DFT results

Crystal	System	Method	Remark	Result
Mo(110) (clean surface)	N atom (in C6H18N3Ti; bonded to 2 C and Ti) of the adsorbed product of the step Ti(NMe2)4 → Ti(NMe2)3* + NMe2*, adsorption density 0.89 nm⁻²	RPBE ΔSCF on r2SCAN+rVV10 geometries	its lab check passed, but had no case like this; the product may have lower forms; the hole is probably overscreened in this small cell	N 1s BE (vs. E<sub>F</sub>, one-point calibration to experiment) 398.00 eV
amorphous Al<sub>2</sub>O<sub>3</sub> bearing 7.2 OH groups per square nanometer	N atom (bonded to 2 C and Mo) of intact adsorbed Mo(NMe2)4, adsorption density 0.90 nm⁻²	PBEsol ΔSCF on r2SCAN+rVV10 geometries	its lab check passed, but had no case like this; one small patch, and a learned potential made the glass; the surface is metastable, as it has a lower form; at best metastable, as a reacted form is lower	N 1s XPS peak position on a binding-energy scale zeroed at the adsorbate-free surface's vacuum level and calibrated with one measured line 404.14 eV
TaN(001)/amorphous HfO<sub>2</sub>/TaN(001) with an excess of 4.8 O atoms nm⁻²	N atom (bonded to 2 Ta at 1.98 to 2.04 Å and 1 Hf at 2.08 Å; 1.2 Å from the defect's centre; 1.5 Å into the amorphous HfO2 from the electrode's outer plane) at an O vacancy (2.0 Å into the amorphous HfO2 from the electrode's outer plane) in a stack	PBEsol ΔSCF on r2SCAN geometries	atoms' shifts narrowly missed their lab check; one small model of the interface; the stack has a lower, rebuilt form; includes a wider rearrangement of the stack; atoms move off their sites; a lower structure may be missing	N 1s BE (vs. E<sub>F</sub>, calibrated to one measured line) 396.43 eV; N 1s CLS vs. the average BE in the defect-free electrode interior -1.87 eV; initial-state contribution to the N 1s core-level shift relative to the mean line position inside the electrode without the defect -1.92 eV; N 1s final-state shift vs. the mean peak position in the electrode interior in the absence of the defect 0.05 eV
α-cristobalite SiO2(101) with 4.9 single silanols per nm²	N atom (in a molecule with no bond to the surface; bonded to H and 2 Si; accepting an H bond from O) of intact adsorbed SiMe3(NHSiMe3), coverage 0.61 per nm²	HSE06 ΔSCF on r2SCAN+rVV10 geometries	its lab check passed, but had no case like this	N 1s XPS peak position on a binding-energy scale zeroed at the adsorbate-free surface's vacuum level and calibrated with one measured line 403.59 eV
W(110) (clean surface)	N atom (bonded to 3 C, and to W of the surface; one of 2 alike) of intact adsorbed 1,3-dimethylimidazol-2-ylidene, adsorption density 0.88 nm⁻²	PBEsol ΔSCF on r2SCAN+rVV10 geometries	its lab check passed, but had no case like this	N 1s BE (vs. E<sub>F</sub>, one-point calibration to experiment) 400.34 eV
bare RuAl(110) surface	N atom (bonded to 2 C and Ta, and to Ru of the surface; one of 2 alike) of intact adsorbed Ta(NMe2)5, adsorption density 1.00 nm⁻²	PBEsol ΔSCF on r2SCAN+rVV10 geometries	its lab check passed, but had no case like this; at best metastable, as a reacted form is lower	N 1s BE (vs. E<sub>F</sub>, one-point calibration to experiment) 398.71 eV
bare Ru(0001)	N atom (in NH2; bonded to 2 H, and to 2 Ru of the surface) of the adsorbed product of the step NH3 → NH2* + H* (NH3 dissociates at a bond to H), coverage 0.99 per nm²	PBEsol ΔSCF on r2SCAN+rVV10 geometries	the product may have lower forms	N 1s BE (vs. E<sub>F</sub>, one-point calibration to experiment) 398.15 eV
bare Si(100), with buckled dimers (p(2×2))	N atom (bonded to 2 C and Sn, and to Si of the surface) of intact adsorbed Sn(NMe2)4, coverage 0.85 per nm²	PBEsol ΔSCF on r2SCAN+rVV10 geometries	its lab check passed, but had no case like this; at best metastable, as a reacted form is lower	N 1s XPS peak position on a binding-energy scale zeroed at the adsorbate-free surface's vacuum level and calibrated with one measured line 404.70 eV
clean CoSi<sub>2</sub>(111) with the surface stacking sequence Si/Co/Si	N atom (bonded to 3 Si, and to Si of the surface) of intact adsorbed trisilylamine, adsorption density 0.91 nm⁻²	RPBE ΔSCF on r2SCAN+rVV10 geometries	its lab check passed, but had no case like this; at best metastable, as a reacted form is lower	N 1s BE (vs. E<sub>F</sub>, one-point calibration to experiment) 398.62 eV
gaseous ethylmethylamine (HNEtMe)	N atom (bonded to H and 2 C), isolated molecule	r2SCAN ΔSCF on r2SCAN+rVV10 geometries	-	N 1s XPS binding energy on the vacuum scale with single-line experimental calibration 404.64 eV; N 1s CLS relative to N coordinated to 3 H in an isolated NH<sub>3</sub> molecule -0.88 eV; N 1s XPS shift due to initial-state effects, relative to N with 3 bonded H neighbors in NH<sub>3</sub> vapor 0.14 eV; N 1s BE shift due to final-state effects, referenced to N with 3 bonded H neighbors in NH<sub>3</sub> vapor -1.02 eV
bare NiAl(110) surface	N atom (bonded to O, and to 2 Ni and Al of the surface) of intact adsorbed NO, adsorption density 1.08 nm⁻²	r2SCAN ΔSCF on r2SCAN+rVV10 geometries	its lab check passed, but had no case like this	N 1s BE (vs. E<sub>F</sub>, one-point calibration to experiment) 398.46 eV
bare TiN(100) surface	N atom (bonded to 3 F, and to Ti of the surface) of intact adsorbed NF3, adsorption density 0.86 nm⁻²	PBEsol ΔSCF on r2SCAN+rVV10 geometries	its lab check passed, but had no case like this; at best metastable, as a reacted form is lower	N 1s BE (vs. E<sub>F</sub>, one-point calibration to experiment) 404.91 eV; E<sub>B</sub>(N 1s) − E<sub>B</sub>(substrate N 1s) 7.48 eV
Si<sub>3</sub>N<sub>4</sub> (amorphous, 4.3 NH<sub>2</sub> + 4.3 NH per nm²)	surface N atom (bonded to 3 Si; 3.7 Å below the adsorbate-free surface's top heavy atom) beside reacted CF3COOH (split into C2F3O2 (on Si) and H (on N)), adsorption density 0.86 nm⁻²	HSE06 ΔSCF on r2SCAN+rVV10 geometries	its lab check passed, but had no case like this; one small patch, and a learned potential made the glass; the surface is metastable, as it has a lower form; other products may be lower	N 1s XPS peak position on a binding-energy scale zeroed at the adsorbate-free surface's vacuum level and calibrated with one measured line 401.25 eV; E<sub>B</sub>(N 1s) − E<sub>B</sub>(substrate N 1s) 0.17 eV
hydroxylated wurtzite ZnO(0001) (5.6 bridging OH/nm²)	N atom (in C6H18HfN3; bonded to 2 C and Hf, and to Zn of the surface; one of 2 alike) of the adsorbed product of the step O-H* + Hf(NMe2)4 → O-Hf(NMe2)3* + HNMe2, adsorption density 0.92 nm⁻²	PBEsol ΔSCF on r2SCAN+rVV10 geometries	its lab check passed, but had no case like this; the slab has an unscreened polarization field; the slab's own field lowers the top's lines by roughly 0.2 eV against the substrate's; the product may have lower forms	N 1s XPS peak position on a binding-energy scale zeroed at the adsorbate-free surface's vacuum level and calibrated with one measured line 401.13 eV
clean amorphous InGaZnO<sub>4</sub> surface	N atom (bonded to 3 Si, and to Zn of the surface) of intact adsorbed trisilylamine, adsorption density 0.86 nm⁻²	r2SCAN ΔSCF on r2SCAN+rVV10 geometries	its lab check passed, but had no case like this; one small patch, and a learned potential made the glass; at best metastable, as a reacted form is lower	N 1s XPS peak position on a binding-energy scale zeroed at the adsorbate-free surface's vacuum level and calibrated with one measured line 403.57 eV
amorphous HfO2 with 6.7 OH per nm²	N atom (bonded to N and O) of intact adsorbed N2O, coverage 0.84 per nm²	PBEsol ΔSCF on r2SCAN+rVV10 geometries	its lab check passed, but had no case like this; one small patch, and a learned potential made the glass; less sure, as electrons probably drifted into a level that the hole pulls down; functionals disagree widely	N 1s XPS peak position on a binding-energy scale zeroed at the adsorbate-free surface's vacuum level and calibrated with one measured line 409.86 eV